{"formula": "MgO", "case": "defect pair of a N-on-O substitution and H in an interstitial position, charge +1, Cs but nearly C3v symmetry, atom: the defect's H, with 1 N and 3 Mg as neighbours", "xc": "r2SCAN", "distance H···O (to the nearest acceptor that the N-H faces) [Å]": 2.17, "distance N···O (to the nearest acceptor that the N-H faces) [Å]": 2.93, "angle N-H···O (to the nearest acceptor that the N-H faces) [degrees]": 130}
{"formula": "ZrSiO4", "sg": "I41/amd, tetragonal", "case": "defect pair of a vacancy on the Zr sublattice and H in an interstitial position, charge -1, C1 symmetry, atom: the defect's H, with 1 O as neighbours", "xc": "r2SCAN", "distance H···O (to the nearest acceptor that the O-H faces) [Å]": 2.08, "distance O···O (to the nearest acceptor that the O-H faces) [Å]": 2.88, "angle O-H···O (to the nearest acceptor that the O-H faces) [degrees]": 137}